the gas-phase DEA reaction BH2(PH3) + e⁻ → BH(PH3) + H⁻ was studied in B2GP-PLYP-D3(BJ)//ωB97X-D3(BJ) (remark: not checked against measurements), where its thermodynamic energy threshold E_thr at 0 K equals 3.65 eV.
gas-phase ion-pair production with cation rearrangement (e⁻ + SiH(NSi2H6) → SiH⁻ + NSi2H6⁺ + e⁻) was studied in CCSD(T)//ωB97X-D3(BJ) (remark: not checked against measurements), where its thermodynamic energy threshold E_thr at 0 K equals 9.20 eV.
Within ωB97M-V//ωB97X-D3(BJ), the gas-phase dissociative electron attachment e⁻ + BCl(NMe2) → BCl + NMe2⁻ (remark: not checked against measurements) is found to have a thermodynamic energy threshold E_thr at 0 K of 3.09 eV.
Within B2GP-PLYP-D3(BJ)//ωB97X-D3(BJ), the gas-phase ion-pair formation e⁻ + GeCl4(PMe3) → GeCl3(PMe3)⁺ + Cl⁻ + e⁻ (remark: not checked against measurements) is found to have a thermodynamic energy threshold E_thr at 0 K of 5.37 eV.
the gas-phase dissociative electron attachment e⁻ + ZnEt2 → ZnEt + C2H5⁻ was studied in CCSD(T)//ωB97X-D3(BJ) (remark: not checked against measurements), where its thermodynamic energy threshold E_thr at 0 K equals 3.14 eV.
the gas-phase dissociative electron attachment e⁻ + MoBr(CO)3 → Mo(CO)3 + Br⁻ was studied in r2SCAN-D4//ωB97X-D3(BJ) (remark: not checked against measurements), where its thermodynamic energy threshold E_thr at 0 K equals -0.21 eV.
the gas-phase dissociative ionization e⁻ + Mo(OEt) → Mo⁺ + OEt + 2 e⁻ was studied in ωB97M-V//ωB97X-D3(BJ) (remark: not checked against measurements; a structure keeps a stray imaginary mode), where its thermodynamic energy threshold E_thr at 0 K equals 9.90 eV.
Within CCSD(T)//ωB97X-D3(BJ), the gas-phase dissociative ionization e⁻ + ZrH3(SH) → ZrH2(SH) + H⁺ + 2 e⁻ (remark: not checked against measurements) is found to have a thermodynamic energy threshold E_thr at 0 K of 16.66 eV.
ion-pair production in the gas phase (e + Sc(SiH3)Cl2 → ScCl2⁺ + SiH3⁻ + e) was studied in r2SCAN-D4//ωB97X-D3(BJ) (remark: not checked against measurements), where its thermodynamic energy threshold E_thr at 0 K equals 7.98 eV.
electron-impact ion-pair formation from gas-phase RuI(CO)4 producing RuI(CO)3⁻ and CO⁺ was studied in PBE0-D3(BJ)//ωB97X-D3(BJ) (remark: not checked against measurements), where its thermodynamic energy threshold E_thr at 0 K equals 12.39 eV.
the F⁻ + CF2ClCFCl⁺ ion-pair channel of gas-phase CF2ClCF2Cl under electron impact (parent molecule: 1,2-dichlorotetrafluoroethane) was studied in B2GP-PLYP-D3(BJ)//ωB97X-D3(BJ) (remark: not checked against measurements), where its thermodynamic energy threshold E_thr at 0 K equals 10.15 eV.
Within PBE0-D3(BJ)//ωB97X-D3(BJ), the gas-phase dissociative electron attachment e⁻ + AcOEt → CH3CH2OCO⁻ + CH3 (parent molecule: ethyl acetate) (remark: not checked against measurements) is found to have a thermodynamic energy threshold E_thr at 0 K of 2.83 eV.
Within B2GP-PLYP-D3(BJ)//ωB97X-D3(BJ), the gas-phase dissociative ionization e⁻ + MoCp(OH) → Mo(OH)⁺ + Cp + 2 e⁻ (remark: not checked against measurements) is found to have a thermodynamic energy threshold E_thr at 0 K of 11.82 eV.
Within PBE0-D3(BJ)//ωB97X-D3(BJ), the gas-phase dissociative ionization e⁻ + SbOBr → SbO + Br⁺ + 2 e⁻ (remark: not checked against measurements) is found to have a thermodynamic energy threshold E_thr at 0 K of 14.67 eV.
ZnCl(g) + e⁻ → Zn(g) + Cl⁻(g) was studied in CCSD(T)//ωB97X-D3(BJ) (remark: not checked against measurements), where its thermodynamic energy threshold E_thr at 0 K equals -1.42 eV.
the gas-phase ion-pair formation e⁻ + dmamp → CH2NMe2⁻ + Me2CO⁺ + e⁻ (parent molecule: 1-dimethylamino-2-methyl-2-propoxyl radical) was studied in r2SCAN-D4//ωB97X-D3(BJ) (remark: not checked against measurements), where its thermodynamic energy threshold E_thr at 0 K equals 9.60 eV.